First-principles data

r2SCAN run on CoFe5Sc2B2 (space group P4/mbm) finished: ρ × λ (worst axis) = 17.2 ×10⁻¹⁶ Ω m², spin polarization of the current = 49 %
r2SCAN run on HfSc5 (space group C2/m) finished: density of electronic states at εF = 1.28 per eV per atom
r2SCAN+rVV10 run on C6H4BrHgNO2 (space group C2/c) finished: b-axis electron effective mass = 1.0 m0, me*[100] = 1.0 m0, effective electron mass along c* = 1.6 m0
r2SCAN run on Al7Ag2Sc3 (space group R-3m) finished: theoretical band gap = 0.00 eV
r2SCAN run on EuBi(PO4)2 (space group I-4m2) finished: effective density of states for holes at T = 300 K = 2.5e+19 cm⁻³, VB1–VB2 splitting in the spin channel of the VBM = 0.21 eV, E_VBM − E_VBM(opposite spin) = 0.16 eV
r2SCAN run on Li2GeO3 (space group Cmc21) finished: shear modulus of elasticity = 44.9 GPa, elastic modulus = 112 GPa, Poisson ratio (ν) = 0.25, ρ = 3.53 g/cm^3, B = 75.5 GPa, universal anisotropy = 0.10; vs observed: density = 3.53 g/cm³ (294 K)
r2SCAN run on GaNi14Ti (space group P4/mmm) finished: net magnetization = 0.45 μB per atom
r2SCAN run on CrMgSc2C (space group P4/mmm) finished: net magnetization = 0.42 μB per atom